Task: estimate the PBEsol, with the gap widened to HSE06's result for ordered In0.5Al0.5Te (No. 186) (carriers: holes).
Answer: ε_∞ (scissor-corrected to the HSE06 gap) 7.5 and static relative permittivity ε_r with the bandgap opened to match HSE06 9.2

Q: What does DFT (r2SCAN) give for KBa3Bi2In2O12 (No. 166) (remark: the magnetic order is undecided)?
A: The largest site-resolved magnetic moment is 0.30 μB, the saturation magnetisation μ_0M_s is 0.04 T, the absolute spin polarisation at the Fermi level is 91 % and the lowest energy among non-FM spin configurations, referenced to FM is 0.0 meV per magnetic atom.

Q: What does DFT (r2SCAN) give for TaBeB (P-6m2)?
A: The modulus of rigidity is 239 GPa and the Young's modulus of elasticity is 546 GPa.

Task: estimate the DFT (r2SCAN) result for rock-salt ScS (Fm-3m) (spin-orbit: if heavy).
Answer: logarithmic average phonon frequency ω_log in r2SCAN, including any spin-orbit correction 16.0 meV, r2SCAN London penetration depth λ_L in the clean limit, including any SOC correction 40 nm, r2SCAN superconducting coherence length in the clean limit, including any spin-orbit correction 62 nm, relative width of the superconducting gap distribution on the Fermi surface in r2SCAN, with any spin-orbit coupling correction 54 % and electron–phonon coupling constant times mean square phonon energy (r2SCAN, including any spin–orbit correction) 327 meV²

Task: estimate the hybrid DFT (HSE06) result for HoAgS2 (No. 166) (remark: 4f levels left out).
Answer: calculated minimum direct band gap 3.27 eV

Q: What does r2SCAN+U, under hydrostatic pressure give for CrHfSbO6 (P-31c)?
A: The bulk modulus K under hydrostatic loading is 217 GPa.

Task: estimate the r2SCAN+rVV10 result for KNaRuOsO6 (No. 148).
Answer: D_calc 5.60 g/cc, energy relative to competing phases 39 meV atom⁻¹ and cohesive energy (E_coh) 4.88 eV per atom

Task: estimate the hybrid DFT (HSE06) result for Y4Zr3O12 (C2/m).
Answer: calculated minimum direct band gap 4.87 eV and bandgap calculated with spin–orbit coupling (SOC) 4.79 eV